r2SCAN+rVV10 gives a Mo atom (in ClMoO2; bonded to 2 O and Cl, and to O of the surface) of the adsorbed product of the step MoO2Cl2 → MoO2Cl* + Cl* on C-type (bixbyite) In2O3(111) without adsorbates (surface coverage 0.56 nm⁻²) (remark: the product may have lower forms) a bond length Mo-O of 1.74 Å, a bond length Mo-Cl of 2.25 Å, a bond length Mo-O (to the surface) of 1.74 Å and a height above the adsorbate-free surface's top heavy atom of 1.6 Å.
DFT-r2SCAN gives In_Pb in ordered PbZr0.5Ti0.5O3 (space group R3m) (site 3a, first coordination shell 9 × O, average site–O distance 2.77 Å) a distance from the In atom to its nearest neighbour, O (charge +1) of 2.25 Å and a displacement of the In atom from the lattice site (charge +1) of 0.20 Å.
r2SCAN+rVV10 predicts that the reaction O-H* + Si(nPr)(OMe)3 → O-Si(nPr)(OMe)2* + MeOH (first ligand exchange) on hydroxylated monoclinic HfO2(-111) with 2.3×10¹⁴ cm⁻² terminal and 2.3×10¹⁴ cm⁻² bridging OH groups (slab model with a 1.31 nm² lateral cell) has a zero-point correction to the activation barrier (from the adsorbed state) of -0.12 eV, a zero-point correction to the transition-state energy (relative to the separated reactants) of -0.07 eV, a zero-point correction to the adsorption energy before reaction of 0.06 eV and a zero-point correction to the reaction energy (from the separated reactants to the separated products) of -0.01 eV.
DFT-PBEsol predicts that Ta(110)-supported Au3 cluster (adsorbed without reacting with the surface) (remark: the same calculation in r2SCAN+rVV10 missed its lab check) has an energy of the heaped or upright form less the flat-lying form of 1.79 eV.
HSE06 on r2SCAN+rVV10 geometries predicts that ZB GaN containing 12.5% zinc and 12.5% zirconium (cation basis) (fully relaxed, single Ga36Zn6Zr6N48 SQS) (remark: not checked against measurements) has an energy relative to the wurtzite phase of 11.8 meV per formula unit.
r2SCAN+rVV10 predicts that the reaction HF(g) → F(surface) + 1/2 H2(g) on F-covered RuAl(110) at a coverage of 23.9 F atoms/nm², starting from the clean surface (periodic surface cell, 1.00 nm² in area) (remark: this method missed its lab check; a rebuilt layer, which a real surface needn't reach; r2SCAN+rVV10's magnetism here may be an artefact) has a mean reaction energy (from zero up to this coverage) of -1.44 eV.
LAK gives Lu7Te (space group Cmcm) (r²SCAN geometry, a < b < c setting) (remark: a lower, magnetic state may exist) a mean Fermi velocity of 2.49 ×10⁵ m/s.
harmonic transition-state theory on rev-vdW-DF2 gives the reaction cyclo[CH(SiH2)CHCHCHCH]* → cyclo[CH(SiH)CHCHCHCH]* + H* on Si-terminated TiSi(210) (axes b < c < a) (remark: this method missed its lab check on barriers) a log10 of the forward rate constant in s⁻¹ (200 °C) of 10.9, a log10 of the forward rate constant in s⁻¹ (300 °C) of 11.3, a log10 of the forward rate constant in s⁻¹ (400 °C) of 11.7 and a log10 of the backward rate constant in s⁻¹ (300 °C, per site at unit coverages) of 11.4.
RPBE//rev-vdW-DF2 gives the elementary step Rh(CH2CHCH2)2* → Rh(CH2CHCH2)(CH2CCH2)* + H* on the Si-terminated (011) surface of MnP-type RhSi (axes b < a < c) (remark: this method puts whole depositions too far uphill) a reaction energy (each species adsorbed separately) of -0.03 eV.
transition-state theory on HSE06-D3(BJ)//r2SCAN+rVV10 predicts that the reaction Hf(NMe2)4 → Hf(NMe2)3* + NMe2* (Hf(NMe2)4 = tetrakis(dimethylamido)hafnium) at a full inhibitor layer of acetic acid (bound by AcOH + OH* → C2H3O2* + H2O; 4.1 per nm²), less one molecule per cell, on amorphous MoO3 slab with a surface OH density of 4.1 per nm², modeling the native oxide on molybdenum (cell footprint 1.46 nm², gas pressure set to 10 Pa) (remark: not checked against measurements; a structure isn't fully relaxed; from a constrained structure, not a true saddle; its electronic state is in doubt; one patch of a glass that a learned potential made; other bonds change too; the product can fall back, so it assumes a further step that takes 1 s; the reference layer relaxed to a lower form; with estimated vibrations) has a log10 of the net rate per site in s⁻¹, ignoring competing reactions (150 °C) of 1.8, a log10 of the net rate per site in s⁻¹, ignoring competing reactions (250 °C) of 1.4 and a log10 of the net rate per site in s⁻¹, ignoring competing reactions (350 °C) of -1.0.
r2SCAN on HSE06 geometries gives Ag_Ga in InGaZnO4 (space group P2/m) (Ga/Zn order: rows, defect charge: -1, electron spin S: 1/2, approx. point group: Cs) a net spin on all the Ag atoms of 0.45 electrons, a net spin on all the Ga atoms of 0.00 electrons, a net spin on all the In atoms of 0.00 electrons, a net spin on all the O atoms of 0.55 electrons and a net spin on all the Zn atoms of 0.00 electrons.
transition-state theory on HSE06-D3(BJ)//r2SCAN+rVV10 gives the reaction O-H* + MoCl5 → O-MoCl4* + HCl at a full inhibitor layer of butyl(dimethylamino)dimethylsilane (bound by SiMe2(nBu)(NMe2) + H* → SiC6H15* + C2H7N; 2.1 per nm²) on amorphous SiO2 surface bearing 4.1 OH groups per nm² (cell footprint 1.45 nm², gas pressure set to 10 Pa) (remark: not checked against measurements; from a constrained structure, not a true saddle; one patch of a glass that a learned potential made; the slab has a lower form; with estimated vibrations) a Arrhenius activation energy of the reaction from the adsorbed state (400 °C) of 1.15 eV, a log10 of the rate constant of the reaction from the adsorbed state in s⁻¹ (400 °C) of 3.6, a log10 of the reverse rate constant in s⁻¹ (400 °C) of 11.2 and a log10 of the reaction probability per collision (400 °C) of -7.9.
RPBE gives W-for-Cu substitution at the (101)[010] symmetric tilt grain boundary in the θ phase CuAl2 (one solute per 0.92 nm² of boundary area) (remark: not checked against measurements; a lower structure of the clean boundary exists) a Rice-Wang change in the work of separation per solute atom (negative if embrittling) (solute left where the cleavage finds it) of 0.65 eV.
HSE06+rVV10 on r2SCAN+rVV10 geometries predicts that single Co atom on freestanding monolayer 1H-MoSe2 with one Mo and three adjacent Se atoms removed from the upper face (remark: the same calculation in r2SCAN+rVV10 missed its lab check) has a binding energy (at its deepest site, against the free atom, positive if bound) of 3.89 eV and an energy relative to an adatom on the pristine sheet (at its deepest site) of -2.77 eV.
r2SCAN-D4//ωB97X-D3(BJ) gives the reaction TeOF2(g) + e⁻ → TeOF(g) + F⁻(g) (remark: not checked against measurements) a thermochemical threshold energy at 0 K of 0.81 eV.
DFT-r2SCAN predicts that Si:In (Fd-3m, [In] = 7.7×10²⁰ cm⁻³, 1.56% of Si sites) (periodically repeated neutral dopants, lattice constants fixed at the undoped r2SCAN values, no SOC) (remark: not checked against measurements) has a Fermi level below the valence band edge of 0.231 eV and a Fermi level below the conduction band edge of 0.864 eV.